Task: estimate the r2SCAN result for In8 Y1 (space group No. 139).
Answer: absorption of a small sphere in water (400 to 700 nm) 5.5 μm²/μm³ and absorption of a small sphere in water (700 to 1350 nm) 1.4 μm²/μm³

Q: What does r2SCAN give for Mg4Zn (space group I4/m)?
A: The volume is 20.5 Å³/atom.

Q: What does r2SCAN+rVV10 give for C20H18O2 (space group No. 2)?
A: The volume is 8.7 Å³/atom.

Task: estimate the r2SCAN result for Ca1 F8 Li1 Pu1 (space group No. 5).
Answer: effective density of valence states at 300 K 1e+21 per cm³, distance to the next valence band of its spin 0.00 eV and distance to the valence top of the other spin 0.68 eV

Task: estimate the r2SCAN result for B1 La1 O12 S3 (space group No. 15).
Answer: hole mass (along c) 40 m_e

Q: What does r2SCAN give for Al4 Au1 Ni5 (space group No. 123) (remark: metallic, and in good metals electrons carry most of the heat)?
A: The bulk over shear modulus is 2.60, the longitudinal sound speed is 5.76 km/s, the transverse sound speed is 2.90 km/s, the mean sound speed is 3.26 km/s, the Debye temperature is 422 K and the minimum lattice thermal conductivity is 1.2 W/(m K).

Q: What does r2SCAN give for Ca2Rh3As2 (space group C2/m)?
A: The quadrupole coupling size (As) is 19.4 MHz and the highest NQR line (As) is 9.80 MHz.

Q: What does r2SCAN give for Co3 P2 Sm1 (space group No. 59)?
A: The electrons per atom (filled shells, Sm 5d) is 2.5, the band centre from the Fermi level (filled shells, Sm 5d) is -3.25 eV, the electrons per atom (filled shells, Co 3d) is 7.9, the band centre from the Fermi level (filled shells, Co 3d) is -2.08 eV, the electrons per atom (filled shells, P 3p) is 3.7 and the band centre from the Fermi level (filled shells, P 3p) is -4.93 eV.